Computed values

Crystal	Symmetry	System	Theory	Result
SrPdSb	P6₃/mmc	-	SevenNet-0 (machine-learned potential)	stiffness matrix element C44 15.27 GPa; Poisson's ratio (Voigt–Reuss–Hill average) 0.347; longitudinal acoustic velocity (polycrystalline average) 3.542 km s⁻¹; transverse acoustic velocity v_T in polycrystalline form 1.713 km s⁻¹; elastic Debye temperature θ_D 189.4 K
Na₄CuP₂	R3̄m	-	MACE-MPA-0 (machine-learned potential)	stiffness matrix element C44 4.78 GPa; Poisson's ratio (Voigt–Reuss–Hill average) 0.338; longitudinal acoustic velocity (polycrystalline average) 4.941 km s⁻¹; transverse acoustic velocity v_T in polycrystalline form 2.447 km s⁻¹; elastic Debye temperature θ_D 278.6 K
BaNiO2	P3121	-	rigid-ion Morse (force field)	stiffness matrix element C44 33.88 GPa; Poisson's ratio (Voigt–Reuss–Hill average) 0.335; longitudinal acoustic velocity (polycrystalline average) 4.500 km s⁻¹; transverse acoustic velocity v_T in polycrystalline form 2.244 km s⁻¹; elastic Debye temperature θ_D 290.0 K
YSc2Sb3	I4/mmm	-	PET-OMAD-S (machine-learned potential)	stiffness matrix element C44 21.87 GPa; Poisson's ratio (Voigt–Reuss–Hill average) 0.273; longitudinal acoustic velocity (polycrystalline average) 4.451 km s⁻¹; transverse acoustic velocity v_T in polycrystalline form 2.489 km s⁻¹; elastic Debye temperature θ_D 278.8 K
Ni3AuAl2	P6/mmm	-	PET-OMat-S (machine-learned potential)	stiffness matrix element C44 48.64 GPa; Poisson's ratio (Voigt–Reuss–Hill average) 0.317; longitudinal acoustic velocity (polycrystalline average) 4.973 km s⁻¹; transverse acoustic velocity v_T in polycrystalline form 2.575 km s⁻¹; elastic Debye temperature θ_D 349.6 K
LiLuRhSb	F-43m	on the lattice of LiScRhSb	DFT (PBEsol)	stiffness matrix element C44 94.65 GPa; Poisson's ratio (Voigt–Reuss–Hill average) 0.289; longitudinal acoustic velocity (polycrystalline average) 4.799 km s⁻¹; transverse acoustic velocity v_T in polycrystalline form 2.614 km s⁻¹; elastic Debye temperature θ_D 343.9 K
GaAl₃BP₅	R3m	-	GFN1-xTB (tight binding)	stiffness matrix element C44 36.38 GPa; Poisson's ratio (Voigt–Reuss–Hill average) 0.293; hardness (Vickers, empirical estimate) 5.863 GPa; longitudinal acoustic velocity (polycrystalline average) 7.073 km s⁻¹; transverse acoustic velocity v_T in polycrystalline form 3.824 km s⁻¹; elastic Debye temperature θ_D 469.8 K
CuAu-ordered InGaSb₂	-	-	DFT-LDA	stiffness matrix element C44 34.34 GPa; Poisson's ratio (Voigt–Reuss–Hill average) 0.274; hardness (Vickers, empirical estimate) 4.043 GPa; longitudinal acoustic velocity (polycrystalline average) 3.858 km s⁻¹; transverse acoustic velocity v_T in polycrystalline form 2.151 km s⁻¹; elastic Debye temperature θ_D 227.7 K